Simulation summary

1. (11-20) PdMg3 surface (space group P63/mmc), 9.2 Å thin film: r2SCAN (remark: doubtful) N(E) within ~0.2 eV of EF 0.472 states/eV per atom
2. Mo4VTa5 (space group P4/mmm): WC calculated band gap 0.00 eV
3. SnAgNb4C2 (space group P-6m2), neutral silver vacancy defect, pure-element reservoirs, 32-atom supercell: PBEsol defect formation enthalpy ΔHf 1.85 eV
4. In3Ti9O2 (space group P-3m1), niobium replacing titanium (13-fold site), 1/18 substitution: r2SCAN N(E) within ~0.4 eV of EF 0.883 states/eV per atom
5. Sc6SeS5 (space group C2/m): SG4 (remark: doubtful: it includes the strain energy of another functional's geometry) formation energy from the elements -1.89 eV per atom
6. GeSi5 (space group R3), neutral Ge-on-Si antisite (site 6 of 6), 48-atom cell: OFR2 calculated maximum gap around the Fermi energy 0.482 eV, calculated E_gap (HOMO-LUMO) 0.482 eV
7. (110) SnIrHf surface (space group F-43m), 6.7 Å thin film: optB88-vdW vacuum work function 4.05 eV
8. Ni2AuIn (space group P6mm): HSE06 calculated band gap 0.00 eV
9. Au3RuLa4 (space group Pmm2): r2SCAN ρ 9.696 g/cm³, average nearest-neighbor distance 2.918 Å, a-axis lattice constant 4.069 Å, unit cell dimension b 4.791 Å, cell length c 10.96 Å, mean nearest-neighbour (NN) distance of gold for a coordination number of 2 3.074 Å
10. (11-20) ZrHfAsP surface (space group P-3m1), 5.5 Å thin film: r2SCAN vacuum work function 4.03 eV
11. (11-20) Al4RhYGe2 surface (space group R-3m), 10.2 Å thin film: HSEsol calculated band gap 0.00 eV
12. Pt5Zn3V (space group Imm2): MACE-MPA-0 (machine-learned potential) formation energy from the elements -0.43 eV per atom
13. Cd5ZnTe6 (space group R3), Sb substituting for Te (site 3 of 4), 1 in 12: PBEsol (remark: doubtful) total magnetic moment per cell 0.472 μ_B, largest atomic spin magnetic moment 0.067 μ_B
14. RhCo5Pt2 (space group I4/mmm), neutral Rh-on-Co antisite (next to 8 Co and 4 Pt), 32-atom cell: r2SCAN average outward relaxation of the first-neighbor shell around the defect 0.034 Å, maximum change in position of a host atom 0.049 Å
15. Mg4CaBa3P4H4 (space group I4mm): PET-OMat-S (machine-learned potential) formation energy from the elements -0.79 eV per atom
16. Pb4SSe3 (space group Pmm2), neutral S interstitial, 32-atom cell, from the pure elements: rVV10 defect formation enthalpy ΔHf 1.03 eV
17. NbTiC (space group R3m), neutral titanium self-interstitial, pure-element reservoirs, 24-atom supercell: revTPSS (remark: doubtful: it includes the strain energy of another functional's geometry) defect formation enthalpy ΔHf 4.58 eV
18. Hf4CaS8 (space group R-3m), tungsten replacing hafnium (site 1 of 2), 1/8 substitution: PBEsol a-axis lattice constant 7.045 Å, cell length c 19.73 Å, mean distance between the dopant and its 6 nearest neighbours 2.457 Å, relative change in volume per atom -2.458 %
19. (110) Ga4NiTi5 surface (space group P4/mmm), 3.9 Å thin film: r2SCAN magnetic moment 0.53 μB per atom
20. (100) orthorhombic divanadium pentoxide surface (space group Pmmn), 5.3 Å thin film: SG4 (remark: doubtful: it includes the strain energy of another functional's geometry) surface energy γ 0.26 J/m²
21. SrMg4O5 (space group C2/m): r2SCAN CBM effective mass 0.39 m₀
22. Ni4MgP2 (space group P42/mnm), neutral phosphorus-on-nickel antisite defect, pure-element reservoirs, 28-atom supercell: AM05 (remark: doubtful: it includes the strain energy of another functional's geometry) defect formation enthalpy ΔHf 1.36 eV
23. Zr6Hf3N (space group Cmc21): SevenNet-0 (machine-learned potential) shear modulus (VRH average) 12.12 GPa, VRH Young's modulus 34.55 GPa, Poisson's ratio (Hill) 0.426, isotropic aggregate VP 3.317 km/s, vt (polycrystal) 1.193 km/s, θD from the mean sound velocity 145.3 K
24. Ag3PS3 (space group R3c): LDA CBM effective mass 0.44 m₀